{"formula": "MnCuF4", "sg": "Pc, No. 7", "xc": "r2SCAN+U", "volume per atom [Å^3/atom]": 12.2}
{"formula": "Co3CrO8H4", "sg": "P-1, No. 2", "xc": "DFT-HSE06", "calculated energy band gap [eV]": 3.17}
{"formula": "Li3CaF5", "sg": "Cmcm", "xc": "DFT-HSE06", "calculated energy band gap [eV]": 10.22}
{"formula": "Rh2CsTe2", "sg": "I4/mmm, No. 139", "xc": "DFT-PBE", "ΔE_f [eV/atom]": -0.45}
{"formula": "cubic double perovskite InBiCs2Br6", "xc": "vdW-DF-cx", "mass per unit volume [g/cm^3]": 4.43, "energy above the lowest-energy combination of other phases [meV atom⁻¹]": 33}
{"formula": "Ta4ScC3F", "sg": "P-3m1, No. 164", "xc": "r2SCAN+D4", "ΔE_f [eV/atom]": -1.30}
{"formula": "Bi2CaSrCs2", "sg": "Pccm, No. 49", "xc": "r2SCAN+rVV10", "calculated energy band gap [eV]": 1.33}
{"formula": "Mn2SCl2", "sg": "P-3m1, No. 164", "xc": "r2SCAN+rVV10", "ΔE_f [eV/atom]": -1.43}